Relaxed structures from a DFT study of C on an inner site of N in free-standing monolayer WSi2N4

They can include metastable forms and reference structures, such as a clean host or a free molecule. Learned potentials proposed many of the starting structures, and made any amorphous part.

A slab (CN143Si72W36, charge -1), relaxed in r2SCAN+rVV10:
252
Lattice="17.354 0 0 -8.677 15.029 0 0 0 23" pbc="T T F"
N 1.448 0.834 7.99
N 4.341 0.834 7.991
N 7.231 0.834 7.993
N 10.122 0.834 7.993
N 13.013 0.834 7.991
N 15.905 0.834 7.99
N 0 3.343 7.99
N 2.892 3.34 7.997
N 5.784 3.34 7.994
N 8.677 3.34 7.994
N 11.569 3.34 7.994
N 14.462 3.34 7.997
N -1.446 5.848 7.991
N 1.446 5.848 7.991
N 4.338 5.845 7.994
N 7.23 5.845 7.994
N 10.123 5.845 7.994
N 13.016 5.845 7.994
N 5.784 8.35 7.994
N 8.677 8.35 7.994
N 11.569 8.35 7.994
N -2.892 8.351 7.993
N 0 8.351 7.993
N 2.892 8.351 7.993
N -4.338 10.854 7.993
N -1.446 10.855 7.993
N 1.446 10.855 7.993
N 4.337 10.854 7.993
N 7.23 10.855 7.994
N 10.123 10.855 7.994
N -5.782 13.358 7.991
N -2.891 13.358 7.993
N 0 13.359 7.993
N 2.891 13.358 7.993
N 5.782 13.358 7.991
N 8.677 13.36 7.997
Si 0 1.67 8.492
Si 2.892 1.668 8.499
Si 5.783 1.669 8.493
Si 8.677 1.669 8.493
Si 11.57 1.669 8.493
Si 14.462 1.668 8.499
Si -1.445 4.175 8.499
Si 1.444 4.176 8.499
Si 4.336 4.174 8.496
Si 7.23 4.174 8.493
Si 10.124 4.174 8.493
Si 13.018 4.173 8.496
Si -2.891 6.679 8.493
Si 0 6.68 8.493
Si 2.89 6.679 8.493
Si 5.783 6.679 8.493
Si 8.677 6.68 8.493
Si 11.57 6.679 8.493
Si -4.338 9.185 8.493
Si -1.446 9.185 8.493
Si 1.446 9.185 8.493
Si 4.338 9.185 8.493
Si 7.23 9.186 8.493
Si 10.123 9.186 8.493
Si -5.784 11.691 8.493
Si -2.892 11.69 8.493
Si 0 11.689 8.493
Si 2.892 11.69 8.493
Si 5.784 11.691 8.493
Si 8.677 11.692 8.496
Si -7.23 14.196 8.499
Si -4.339 14.194 8.494
Si -1.446 14.194 8.493
Si 1.446 14.194 8.493
Si 4.338 14.194 8.494
Si 7.229 14.196 8.499
N 0 1.67 10.214
N 2.903 1.66 10.224
N 5.787 1.669 10.224
N 8.677 1.669 10.225
N 11.566 1.669 10.224
N 14.45 1.66 10.224
N -1.443 4.189 10.224
N 1.442 4.189 10.224
N 4.339 4.176 10.226
N 7.231 4.175 10.225
N 10.122 4.175 10.225
N 13.014 4.175 10.226
N -2.893 6.683 10.224
N 0 6.685 10.225
N 2.892 6.683 10.224
N 5.785 6.68 10.225
N 8.677 6.68 10.224
N 11.569 6.68 10.225
N -4.338 9.185 10.224
N -1.446 9.186 10.225
N 1.446 9.186 10.225
N 4.338 9.185 10.224
N 7.23 9.184 10.225
N 10.123 9.184 10.225
N -5.782 11.688 10.224
N -2.891 11.689 10.225
N 0 11.689 10.225
N 2.89 11.689 10.225
N 5.782 11.688 10.224
N 8.677 11.688 10.225
N -7.217 14.19 10.224
N -4.334 14.192 10.225
N -1.445 14.193 10.225
N 1.445 14.193 10.225
N 4.334 14.192 10.225
N 7.216 14.19 10.224
W 0 0.002 11.476
W 5.786 -0.001 11.476
W 8.677 0 11.476
W 11.568 -0.001 11.476
W -1.445 2.504 11.475
W 1.444 2.504 11.476
W 4.339 2.503 11.476
W 7.231 2.504 11.476
W 10.123 2.504 11.476
W 13.014 2.503 11.476
W -2.892 5.011 11.476
W 0 5.014 11.478
W 2.891 5.012 11.476
W 5.784 5.01 11.475
W 8.677 5.01 11.475
W 11.569 5.01 11.475
W -4.338 7.515 11.475
W -1.446 7.516 11.476
W 1.446 7.516 11.476
W 4.338 7.515 11.476
W 7.23 7.515 11.475
W 10.123 7.515 11.475
W -5.784 10.02 11.475
W -2.892 10.02 11.476
W 0 10.02 11.476
W 2.892 10.02 11.476
W 5.784 10.02 11.475
W 8.677 10.02 11.475
W -7.229 12.524 11.476
W -4.337 12.524 11.476
W -1.446 12.524 11.476
W 1.445 12.524 11.476
W 4.337 12.524 11.476
W 7.229 12.524 11.476
W -5.782 15.027 11.478
W 5.781 15.027 11.478
C 0 1.67 12.72
N 2.898 1.667 12.731
N 5.788 1.669 12.727
N 8.677 1.67 12.727
N 11.566 1.669 12.727
N 14.455 1.667 12.731
N -1.447 4.181 12.731
N 1.447 4.182 12.731
N 4.34 4.176 12.725
N 7.231 4.175 12.726
N 10.122 4.175 12.726
N 13.014 4.176 12.725
N -2.894 6.683 12.727
N 0 6.685 12.729
N 2.893 6.683 12.727
N 5.785 6.68 12.726
N 8.677 6.68 12.726
N 11.569 6.68 12.726
N -4.339 9.185 12.726
N -1.446 9.186 12.728
N 1.446 9.186 12.728
N 4.338 9.185 12.727
N 7.23 9.184 12.726
N 10.123 9.184 12.726
N -5.783 11.687 12.727
N -2.891 11.688 12.728
N 0 11.689 12.728
N 2.89 11.689 12.728
N 5.782 11.687 12.727
N 8.677 11.688 12.725
N -7.226 14.19 12.731
N -4.334 14.191 12.729
N -1.445 14.193 12.728
N 1.444 14.193 12.728
N 4.333 14.191 12.729
N 7.225 14.19 12.731
Si 0 1.67 14.493
Si 2.884 1.665 14.463
Si 5.782 1.669 14.459
Si 8.677 1.669 14.459
Si 11.571 1.669 14.459
Si 14.469 1.665 14.463
Si -1.438 4.17 14.463
Si 1.437 4.17 14.463
Si 4.333 4.172 14.457
Si 7.229 4.174 14.458
Si 10.124 4.174 14.458
Si 13.02 4.172 14.457
Si -2.89 6.679 14.459
Si 0 6.679 14.461
Si 2.89 6.679 14.459
Si 5.783 6.679 14.458
Si 8.677 6.68 14.458
Si 11.571 6.679 14.458
Si -4.338 9.185 14.459
Si -1.446 9.184 14.46
Si 1.446 9.184 14.46
Si 4.338 9.185 14.459
Si 7.231 9.186 14.458
Si 10.123 9.186 14.458
Si -5.785 11.692 14.459
Si -2.893 11.69 14.46
Si 0 11.689 14.46
Si 2.892 11.69 14.46
Si 5.784 11.692 14.459
Si 8.677 11.695 14.457
Si -7.231 14.204 14.463
Si -4.34 14.195 14.461
Si -1.447 14.194 14.46
Si 1.446 14.194 14.46
Si 4.339 14.195 14.461
Si 7.23 14.204 14.463
N 1.462 0.826 15.01
N 4.343 0.834 14.959
N 7.232 0.835 14.958
N 10.122 0.835 14.958
N 13.011 0.834 14.959
N 15.892 0.826 15.01
N 2.892 3.34 14.958
N 5.784 3.34 14.956
N 8.677 3.34 14.956
N 11.569 3.34 14.956
N 14.461 3.339 14.958
N 0 3.358 15.01
N -1.448 5.849 14.959
N 1.447 5.849 14.959
N 4.338 5.845 14.956
N 7.231 5.845 14.956
N 10.123 5.845 14.956
N 13.015 5.844 14.956
N 5.785 8.349 14.956
N 8.677 8.35 14.956
N 11.569 8.349 14.956
N -2.893 8.351 14.958
N 0 8.352 14.959
N 2.893 8.351 14.958
N -4.338 10.853 14.958
N -1.446 10.855 14.959
N 1.446 10.855 14.959
N 4.338 10.854 14.958
N 7.231 10.855 14.956
N 10.123 10.855 14.956
N -5.782 13.356 14.959
N -2.89 13.358 14.959
N 0 13.359 14.959
N 2.89 13.358 14.959
N 5.781 13.356 14.959
N 8.677 13.36 14.958

A slab (CN143Si72W36, charge -1), relaxed in HSE06:
252
Lattice="17.3367 0 0 -8.6683 15.014 0 0 0 23" pbc="T T F"
N 1.447 0.833 7.997
N 4.337 0.833 7.998
N 7.224 0.834 8.001
N 10.112 0.834 8.002
N 13 0.833 7.999
N 15.889 0.833 7.997
N 0 3.339 7.997
N 2.889 3.337 8.004
N 5.779 3.336 8.002
N 8.668 3.336 8.002
N 11.558 3.336 8.003
N 14.447 3.336 8.004
N -1.445 5.842 7.998
N 1.445 5.842 7.998
N 4.334 5.839 8.002
N 7.223 5.839 8.002
N 10.113 5.839 8.002
N 13.003 5.839 8.002
N -2.889 8.342 8.001
N 0 8.343 8.001
N 2.889 8.342 8.001
N 5.779 8.341 8.002
N 8.668 8.341 8.002
N 11.558 8.341 8.002
N -4.333 10.843 8.001
N -1.444 10.844 8.001
N 1.444 10.844 8.001
N 4.333 10.843 8.001
N 7.223 10.844 8.002
N 10.113 10.844 8.002
N -5.777 13.345 7.998
N -2.888 13.345 8.001
N 0 13.346 8.001
N 2.888 13.345 8.001
N 5.776 13.345 7.998
N 8.668 13.346 8.004
Si 0 1.668 8.5
Si 2.889 1.666 8.507
Si 5.778 1.667 8.502
Si 8.668 1.668 8.502
Si 11.559 1.667 8.502
Si 14.448 1.666 8.507
Si -1.443 4.171 8.507
Si 1.443 4.171 8.507
Si 4.332 4.169 8.504
Si 7.223 4.17 8.502
Si 10.114 4.17 8.502
Si 13.005 4.169 8.504
Si -2.888 6.672 8.502
Si 0 6.673 8.502
Si 2.887 6.673 8.502
Si 5.778 6.673 8.502
Si 8.668 6.673 8.501
Si 11.559 6.672 8.502
Si -4.334 9.176 8.501
Si -1.445 9.175 8.501
Si 1.444 9.175 8.501
Si 4.333 9.176 8.501
Si 7.223 9.176 8.502
Si 10.113 9.176 8.501
Si -5.779 11.679 8.501
Si -2.889 11.678 8.501
Si 0 11.678 8.501
Si 2.889 11.678 8.501
Si 5.778 11.679 8.502
Si 8.668 11.68 8.504
Si -7.222 14.181 8.507
Si -4.335 14.18 8.502
Si -1.445 14.18 8.501
Si 1.445 14.18 8.502
Si 4.334 14.18 8.502
Si 7.222 14.181 8.507
N 0 1.668 10.222
N 2.901 1.658 10.232
N 5.782 1.667 10.232
N 8.668 1.668 10.233
N 11.555 1.667 10.233
N 14.436 1.657 10.232
N -1.441 4.185 10.232
N 1.441 4.186 10.232
N 4.336 4.172 10.233
N 7.224 4.171 10.233
N 10.112 4.171 10.233
N 13.001 4.171 10.233
N -2.89 6.676 10.232
N 0 6.678 10.232
N 2.89 6.676 10.232
N 5.779 6.673 10.232
N 8.668 6.673 10.232
N 11.557 6.673 10.232
N -4.334 9.176 10.232
N -1.445 9.177 10.232
N 1.444 9.177 10.232
N 4.333 9.176 10.232
N 7.223 9.175 10.232
N 10.113 9.175 10.232
N -5.776 11.676 10.232
N -2.888 11.677 10.232
N 0 11.678 10.232
N 2.888 11.677 10.233
N 5.776 11.676 10.232
N 8.668 11.676 10.233
N -7.209 14.176 10.232
N -4.33 14.178 10.232
N -1.443 14.179 10.232
N 1.443 14.179 10.233
N 4.33 14.178 10.233
N 7.208 14.176 10.232
W 0 0.001 11.474
W 5.78 -0.001 11.476
W 8.668 0 11.476
W 11.556 -0.001 11.476
W -1.444 2.502 11.475
W 1.444 2.502 11.474
W 4.336 2.501 11.475
W 7.224 2.502 11.475
W 10.113 2.502 11.475
W 13.001 2.501 11.476
W -2.889 5.006 11.475
W 0 5.008 11.477
W 2.889 5.007 11.475
W 5.779 5.005 11.475
W 8.668 5.005 11.475
W 11.558 5.005 11.475
W -4.334 7.508 11.475
W -1.445 7.509 11.475
W 1.444 7.509 11.476
W 4.334 7.508 11.475
W 7.223 7.507 11.474
W 10.113 7.507 11.474
W -5.778 10.009 11.474
W -2.889 10.01 11.475
W 0 10.01 11.475
W 2.889 10.01 11.475
W 5.778 10.009 11.475
W 8.668 10.009 11.474
W -7.222 12.511 11.475
W -4.333 12.511 11.475
W -1.444 12.511 11.476
W 1.444 12.511 11.476
W 4.332 12.511 11.476
W 7.222 12.511 11.475
W -5.776 15.012 11.477
W 5.775 15.012 11.478
C 0.001 1.668 12.713
N 2.895 1.666 12.722
N 5.782 1.668 12.718
N 8.668 1.668 12.718
N 11.554 1.668 12.719
N 14.441 1.666 12.723
N -1.446 4.177 12.722
N 1.446 4.177 12.722
N 4.336 4.171 12.716
N 7.224 4.171 12.717
N 10.112 4.171 12.717
N 13.001 4.172 12.717
N -2.891 6.676 12.718
N 0 6.678 12.719
N 2.891 6.676 12.718
N 5.779 6.673 12.717
N 8.668 6.673 12.717
N 11.557 6.673 12.717
N -4.334 9.175 12.717
N -1.445 9.177 12.718
N 1.445 9.177 12.718
N 4.334 9.175 12.717
N 7.223 9.174 12.716
N 10.113 9.174 12.716
N -5.777 11.675 12.717
N -2.888 11.677 12.718
N 0 11.678 12.719
N 2.888 11.677 12.719
N 5.776 11.675 12.718
N 8.668 11.675 12.716
N -7.218 14.176 12.722
N -4.33 14.177 12.719
N -1.443 14.179 12.719
N 1.443 14.179 12.719
N 4.329 14.177 12.72
N 7.218 14.176 12.722
Si 5.777 1.667 14.449
Si 8.668 1.668 14.449
Si 11.56 1.667 14.45
Si 4.329 4.168 14.447
Si 7.222 4.17 14.448
Si 10.115 4.17 14.448
Si 13.008 4.167 14.448
Si -2.887 6.672 14.449
Si 2.887 6.672 14.449
Si 5.777 6.672 14.448
Si 8.668 6.673 14.448
Si 11.559 6.672 14.448
Si -4.334 9.176 14.449
Si 4.334 9.176 14.449
Si 7.223 9.177 14.448
Si 10.113 9.177 14.448
Si -5.779 11.68 14.449
Si 5.779 11.68 14.449
Si 8.668 11.683 14.447
Si 0 1.668 14.487
Si 2.881 1.663 14.453
Si 14.456 1.663 14.454
Si -1.436 4.165 14.454
Si 1.436 4.165 14.454
Si 0 6.672 14.452
Si -1.445 9.175 14.45
Si 1.444 9.175 14.45
Si -2.89 11.678 14.45
Si 0 11.678 14.451
Si 2.889 11.678 14.451
Si -7.223 14.19 14.453
Si -4.335 14.18 14.452
Si -1.445 14.18 14.45
Si 1.445 14.18 14.451
Si 4.335 14.181 14.452
Si 7.223 14.19 14.454
N 4.338 0.833 14.95
N 7.225 0.834 14.949
N 10.112 0.834 14.949
N 2.889 3.336 14.949
N 5.779 3.336 14.947
N 8.668 3.337 14.947
N 11.558 3.337 14.947
N 14.447 3.336 14.95
N 1.446 5.843 14.95
N 4.334 5.839 14.947
N 7.224 5.839 14.947
N 10.113 5.839 14.947
N 13.002 5.838 14.947
N -2.89 8.342 14.948
N 0 8.343 14.95
N 2.89 8.342 14.948
N 5.779 8.341 14.947
N 8.668 8.341 14.946
N 11.558 8.341 14.947
N -4.334 10.843 14.948
N -1.445 10.844 14.949
N 1.444 10.844 14.949
N 4.333 10.843 14.949
N 7.224 10.844 14.947
N 10.113 10.843 14.946
N -5.776 13.343 14.95
N -2.888 13.345 14.95
N 0 13.346 14.95
N 8.668 13.346 14.949
N 1.461 0.825 15.002
N 12.999 0.833 14.951
N 15.876 0.825 15.003
N 0 3.355 15.003
N -1.446 5.843 14.951
N 2.888 13.345 14.95
N 5.776 13.343 14.951

A slab (CN143Si72W36, charge -2, net moment 1 μB), relaxed in r2SCAN+rVV10:
252
Lattice="17.354 0 0 -8.677 15.029 0 0 0 23" pbc="T T F"
N 1.449 0.834 7.988
N 4.341 0.834 7.988
N 7.232 0.835 7.989
N 10.122 0.835 7.988
N 13.013 0.834 7.988
N 15.905 0.834 7.987
N 0 3.343 7.987
N 2.892 3.34 7.994
N 5.785 3.34 7.99
N 8.677 3.34 7.989
N 11.569 3.34 7.99
N 14.461 3.34 7.993
N -1.446 5.848 7.988
N 1.446 5.848 7.988
N 4.338 5.845 7.99
N 7.231 5.845 7.989
N 10.123 5.845 7.989
N 13.015 5.845 7.99
N 5.785 8.35 7.989
N 8.677 8.349 7.989
N 11.569 8.35 7.989
N -2.892 8.351 7.989
N 0 8.352 7.989
N 2.892 8.351 7.989
N -4.338 10.854 7.989
N -1.446 10.855 7.988
N 1.446 10.855 7.988
N 4.337 10.854 7.989
N 7.23 10.854 7.989
N 10.123 10.854 7.99
N -5.782 13.358 7.988
N -2.891 13.358 7.989
N 0 13.359 7.988
N 2.891 13.358 7.988
N 5.782 13.358 7.988
N 8.677 13.359 7.994
Si 0 1.67 8.496
Si 2.892 1.668 8.504
Si 5.784 1.669 8.498
Si 8.677 1.67 8.497
Si 11.57 1.669 8.498
Si 14.462 1.668 8.503
Si -1.445 4.176 8.503
Si 1.444 4.176 8.504
Si 4.337 4.174 8.5
Si 7.23 4.174 8.497
Si 10.124 4.174 8.497
Si 13.017 4.174 8.5
Si -2.891 6.68 8.498
Si 0 6.68 8.498
Si 2.891 6.68 8.497
Si 5.784 6.679 8.497
Si 8.677 6.68 8.497
Si 11.57 6.679 8.497
Si -4.338 9.185 8.497
Si -1.446 9.185 8.497
Si 1.446 9.185 8.497
Si 4.338 9.185 8.497
Si 7.23 9.185 8.497
Si 10.123 9.185 8.497
Si -5.784 11.691 8.498
Si -2.892 11.689 8.497
Si 0 11.689 8.497
Si 2.892 11.69 8.497
Si 5.784 11.691 8.497
Si 8.677 11.692 8.499
Si -7.229 14.195 8.504
Si -4.339 14.194 8.498
Si -1.446 14.194 8.497
Si 1.446 14.194 8.497
Si 4.338 14.194 8.498
Si 7.229 14.195 8.504
N 0.001 1.67 10.214
N 2.902 1.662 10.225
N 5.785 1.668 10.225
N 8.679 1.669 10.225
N 11.567 1.671 10.225
N 14.45 1.66 10.225
N -1.443 4.19 10.225
N 1.441 4.188 10.226
N 4.341 4.175 10.226
N 7.231 4.177 10.225
N 10.121 4.174 10.225
N 13.016 4.175 10.227
N -2.894 6.681 10.225
N 0.001 6.683 10.226
N 2.892 6.684 10.225
N 5.783 6.679 10.225
N 8.678 6.679 10.225
N 11.569 6.681 10.225
N -4.337 9.184 10.225
N -1.446 9.187 10.225
N 1.444 9.185 10.225
N 4.34 9.184 10.225
N 7.231 9.186 10.225
N 10.122 9.183 10.225
N -5.783 11.69 10.225
N -2.893 11.688 10.225
N 0.002 11.689 10.225
N 2.891 11.691 10.225
N 5.781 11.687 10.225
N 8.678 11.688 10.226
N -7.218 14.19 10.225
N -4.334 14.191 10.225
N -1.445 14.195 10.225
N 1.444 14.193 10.225
N 4.336 14.191 10.226
N 7.217 14.193 10.226
W 0.001 0.004 11.476
W 5.785 -0.001 11.476
W 8.677 0 11.475
W 11.568 0 11.476
W 14.458 0 11.478
W -1.445 2.504 11.475
W 1.443 2.503 11.476
W 4.339 2.504 11.475
W 7.231 2.505 11.475
W 10.123 2.505 11.475
W 13.015 2.503 11.476
W -2.891 5.011 11.475
W -0.001 5.013 11.477
W 2.891 5.011 11.475
W 5.784 5.009 11.475
W 8.677 5.01 11.475
W 11.57 5.01 11.475
W -4.339 7.515 11.475
W -1.446 7.516 11.476
W 1.447 7.516 11.476
W 4.338 7.515 11.475
W 7.231 7.515 11.474
W 10.123 7.515 11.475
W -5.785 10.019 11.475
W -2.892 10.019 11.475
W 0 10.02 11.476
W 2.892 10.02 11.475
W 5.784 10.02 11.475
W 8.677 10.02 11.475
W -7.23 12.525 11.475
W -4.337 12.524 11.476
W -1.446 12.524 11.476
W 1.446 12.525 11.476
W 4.338 12.524 11.476
W 7.229 12.525 11.475
W -5.782 15.027 11.477
C 0.001 1.67 12.718
N 2.898 1.669 12.729
N 5.786 1.669 12.725
N 8.679 1.669 12.725
N 11.566 1.671 12.725
N 14.455 1.667 12.73
N -1.447 4.182 12.73
N 1.445 4.18 12.729
N 4.341 4.175 12.724
N 7.231 4.177 12.724
N 10.121 4.174 12.724
N 13.016 4.175 12.724
N -2.895 6.682 12.725
N 0.001 6.684 12.726
N 2.893 6.684 12.725
N 5.784 6.679 12.724
N 8.678 6.679 12.724
N 11.568 6.682 12.724
N -4.337 9.184 12.725
N -1.447 9.188 12.726
N 1.445 9.185 12.726
N 4.34 9.184 12.725
N 7.231 9.186 12.724
N 10.122 9.183 12.724
N -5.783 11.689 12.725
N -2.893 11.688 12.726
N 0.001 11.689 12.726
N 2.891 11.691 12.726
N 5.782 11.687 12.725
N 8.678 11.687 12.723
N -7.227 14.19 12.729
N -4.333 14.191 12.727
N -1.445 14.195 12.726
N 1.443 14.193 12.726
N 4.335 14.191 12.727
N 7.226 14.193 12.729
Si 0 1.67 14.488
Si 2.884 1.665 14.457
Si 5.783 1.669 14.453
Si 8.677 1.67 14.454
Si 11.571 1.669 14.453
Si 14.469 1.665 14.459
Si -1.438 4.17 14.458
Si 1.438 4.171 14.457
Si 4.334 4.172 14.451
Si 7.23 4.174 14.453
Si 10.125 4.174 14.453
Si 13.02 4.172 14.451
Si -2.891 6.679 14.453
Si 0 6.679 14.455
Si 2.89 6.679 14.453
Si 5.783 6.679 14.452
Si 8.677 6.68 14.453
Si 11.57 6.679 14.453
Si -4.338 9.185 14.453
Si -1.446 9.184 14.455
Si 1.446 9.185 14.454
Si 4.338 9.185 14.453
Si 7.231 9.186 14.452
Si 10.123 9.186 14.453
Si -5.784 11.691 14.453
Si -2.892 11.69 14.455
Si 0 11.689 14.455
Si 2.892 11.69 14.455
Si 5.784 11.692 14.454
Si 8.677 11.695 14.451
Si -7.23 14.204 14.457
Si -4.339 14.195 14.456
Si -1.446 14.194 14.455
Si 1.446 14.194 14.455
Si 4.339 14.195 14.456
Si 7.23 14.204 14.457
N 1.462 0.826 15.011
N 4.343 0.834 14.961
N 7.232 0.835 14.961
N 10.122 0.835 14.962
N 13.011 0.834 14.962
N 15.891 0.826 15.013
N 2.892 3.34 14.959
N 5.785 3.34 14.959
N 8.677 3.34 14.96
N 11.569 3.34 14.959
N 14.461 3.339 14.961
N 0 3.358 15.012
N -1.448 5.849 14.961
N 1.448 5.849 14.96
N 4.339 5.845 14.959
N 7.231 5.845 14.96
N 10.123 5.845 14.96
N 13.015 5.845 14.958
N 5.785 8.349 14.96
N 8.677 8.349 14.96
N 11.569 8.349 14.96
N -2.893 8.351 14.961
N 0 8.352 14.962
N 2.893 8.351 14.961
N -4.338 10.853 14.961
N -1.446 10.855 14.962
N 1.446 10.855 14.962
N 4.338 10.854 14.961
N 7.231 10.854 14.959
N 10.123 10.854 14.959
N -5.781 13.356 14.961
N -2.89 13.358 14.962
N 0 13.359 14.962
N 2.89 13.358 14.963
N 5.781 13.356 14.962
N 8.677 13.36 14.959

A slab (CN143Si72W36, charge -2, net moment 1 μB), relaxed in r2SCAN+rVV10:
252
Lattice="17.354 0 0 -8.677 15.029 0 0 0 23" pbc="T T F"
N 1.449 0.834 7.987
N 4.341 0.834 7.988
N 7.232 0.835 7.989
N 10.122 0.835 7.989
N 13.013 0.834 7.988
N 15.905 0.834 7.987
N 0 3.343 7.987
N 2.892 3.34 7.994
N 5.785 3.34 7.99
N 8.677 3.34 7.989
N 11.569 3.34 7.99
N 14.461 3.34 7.993
N -1.446 5.848 7.988
N 1.446 5.848 7.988
N 4.338 5.845 7.99
N 7.231 5.845 7.989
N 10.123 5.845 7.989
N 13.015 5.845 7.99
N 5.785 8.35 7.989
N 8.677 8.349 7.989
N 11.569 8.35 7.989
N -2.892 8.351 7.989
N 0 8.352 7.989
N 2.892 8.351 7.989
N -4.338 10.854 7.989
N -1.446 10.855 7.989
N 1.446 10.855 7.989
N 4.337 10.854 7.989
N 7.23 10.854 7.99
N 10.123 10.854 7.991
N -5.782 13.358 7.988
N -2.891 13.358 7.989
N 0 13.359 7.989
N 2.891 13.358 7.989
N 5.782 13.358 7.988
N 8.677 13.359 7.994
Si 0 1.67 8.496
Si 2.892 1.668 8.504
Si 5.784 1.669 8.498
Si 8.677 1.67 8.497
Si 11.57 1.669 8.498
Si 14.462 1.668 8.503
Si -1.445 4.176 8.503
Si 1.444 4.176 8.504
Si 4.337 4.174 8.5
Si 7.23 4.174 8.497
Si 10.124 4.174 8.497
Si 13.017 4.174 8.5
Si -2.891 6.68 8.498
Si 0 6.68 8.498
Si 2.891 6.679 8.498
Si 5.784 6.679 8.498
Si 8.677 6.68 8.497
Si 11.57 6.679 8.497
Si -4.338 9.185 8.497
Si -1.446 9.185 8.497
Si 1.446 9.185 8.497
Si 4.338 9.185 8.497
Si 7.23 9.185 8.497
Si 10.123 9.185 8.497
Si -5.784 11.691 8.498
Si -2.892 11.689 8.497
Si 0 11.689 8.497
Si 2.892 11.69 8.497
Si 5.784 11.691 8.497
Si 8.677 11.692 8.5
Si -7.229 14.195 8.504
Si -4.339 14.194 8.498
Si -1.446 14.194 8.497
Si 1.446 14.194 8.497
Si 4.338 14.194 8.498
Si 7.229 14.195 8.504
N 0.001 1.67 10.214
N 2.902 1.662 10.225
N 5.785 1.668 10.225
N 8.679 1.669 10.225
N 11.567 1.671 10.225
N 14.45 1.659 10.225
N -1.443 4.19 10.225
N 1.441 4.188 10.226
N 4.341 4.175 10.226
N 7.231 4.177 10.225
N 10.122 4.174 10.225
N 13.016 4.175 10.227
N -2.894 6.681 10.225
N 0.001 6.684 10.226
N 2.892 6.684 10.225
N 5.783 6.679 10.225
N 8.679 6.679 10.225
N 11.569 6.681 10.225
N -4.337 9.184 10.225
N -1.447 9.187 10.225
N 1.445 9.185 10.225
N 4.34 9.184 10.225
N 7.23 9.186 10.225
N 10.122 9.183 10.225
N -5.783 11.69 10.225
N -2.893 11.688 10.225
N 0.002 11.689 10.225
N 2.891 11.691 10.225
N 5.781 11.687 10.225
N 8.678 11.688 10.226
N -7.218 14.19 10.225
N -4.334 14.192 10.225
N -1.445 14.195 10.225
N 1.444 14.193 10.225
N 4.336 14.192 10.226
N 7.217 14.193 10.226
W 0 0.004 11.476
W 5.785 -0.001 11.476
W 8.677 0 11.476
W 11.568 0 11.476
W 14.458 0 11.478
W -1.445 2.504 11.475
W 1.443 2.503 11.476
W 4.339 2.504 11.476
W 7.231 2.505 11.475
W 10.123 2.505 11.475
W 13.015 2.503 11.476
W -2.891 5.011 11.476
W -0.001 5.013 11.478
W 2.891 5.011 11.476
W 5.784 5.009 11.475
W 8.677 5.01 11.475
W 11.57 5.01 11.475
W -4.339 7.515 11.475
W -1.446 7.516 11.476
W 1.447 7.516 11.476
W 4.338 7.515 11.475
W 7.231 7.515 11.475
W 10.123 7.515 11.475
W -5.785 10.019 11.475
W -2.892 10.019 11.475
W 0 10.02 11.476
W 2.892 10.02 11.475
W 5.784 10.02 11.475
W 8.677 10.02 11.475
W -7.23 12.525 11.475
W -4.337 12.524 11.476
W -1.446 12.524 11.476
W 1.446 12.525 11.476
W 4.338 12.524 11.476
W 7.229 12.525 11.475
W -5.782 15.027 11.477
C 0 1.67 12.718
N 2.898 1.669 12.729
N 5.786 1.669 12.725
N 8.679 1.67 12.725
N 11.566 1.671 12.726
N 14.455 1.667 12.73
N -1.447 4.182 12.73
N 1.445 4.18 12.729
N 4.341 4.175 12.724
N 7.231 4.177 12.724
N 10.121 4.174 12.725
N 13.016 4.175 12.724
N -2.895 6.681 12.725
N 0.001 6.684 12.727
N 2.893 6.684 12.725
N 5.784 6.679 12.724
N 8.679 6.679 12.724
N 11.568 6.682 12.724
N -4.337 9.184 12.725
N -1.447 9.187 12.726
N 1.445 9.185 12.726
N 4.34 9.184 12.725
N 7.231 9.186 12.724
N 10.122 9.183 12.724
N -5.783 11.689 12.725
N -2.893 11.687 12.726
N 0.001 11.689 12.726
N 2.891 11.691 12.726
N 5.782 11.686 12.725
N 8.678 11.687 12.724
N -7.227 14.19 12.729
N -4.333 14.191 12.727
N -1.445 14.195 12.726
N 1.444 14.193 12.726
N 4.335 14.191 12.727
N 7.225 14.193 12.729
Si 0 1.67 14.488
Si 2.884 1.665 14.457
Si 5.783 1.669 14.453
Si 8.677 1.67 14.454
Si 11.571 1.669 14.454
Si 14.469 1.665 14.459
Si -1.438 4.17 14.459
Si 1.438 4.171 14.457
Si 4.334 4.172 14.452
Si 7.23 4.174 14.453
Si 10.125 4.174 14.453
Si 13.02 4.172 14.452
Si -2.891 6.679 14.453
Si 0 6.679 14.455
Si 2.89 6.679 14.453
Si 5.783 6.679 14.452
Si 8.677 6.68 14.453
Si 11.57 6.679 14.453
Si -4.338 9.185 14.454
Si -1.446 9.184 14.455
Si 1.446 9.185 14.455
Si 4.338 9.185 14.453
Si 7.231 9.186 14.453
Si 10.123 9.186 14.453
Si -5.784 11.692 14.453
Si -2.892 11.69 14.455
Si 0 11.689 14.455
Si 2.892 11.69 14.455
Si 5.784 11.692 14.454
Si 8.677 11.695 14.451
Si -7.23 14.204 14.457
Si -4.339 14.195 14.456
Si -1.446 14.194 14.455
Si 1.446 14.194 14.455
Si 4.339 14.195 14.456
Si 7.23 14.204 14.458
N 1.462 0.826 15.011
N 4.343 0.834 14.961
N 7.232 0.835 14.961
N 10.122 0.835 14.962
N 13.011 0.834 14.962
N 15.891 0.826 15.013
N 2.892 3.34 14.959
N 5.785 3.34 14.959
N 8.677 3.34 14.96
N 11.569 3.34 14.959
N 14.461 3.339 14.961
N 0 3.358 15.012
N -1.448 5.849 14.961
N 1.448 5.849 14.961
N 4.339 5.845 14.959
N 7.231 5.845 14.96
N 10.123 5.845 14.96
N 13.015 5.844 14.959
N 5.785 8.349 14.96
N 8.677 8.349 14.96
N 11.569 8.349 14.96
N -2.893 8.351 14.961
N 0 8.352 14.962
N 2.893 8.351 14.961
N -4.338 10.853 14.961
N -1.446 10.855 14.962
N 1.446 10.855 14.962
N 4.338 10.854 14.961
N 7.231 10.854 14.959
N 10.123 10.854 14.958
N -5.781 13.356 14.961
N -2.89 13.358 14.962
N 0 13.359 14.962
N 2.89 13.358 14.963
N 5.781 13.356 14.962
N 8.677 13.36 14.959
